DFT-PBE run on WAlN2 in Imm2 finished: V/N = 9.8 A^3/atom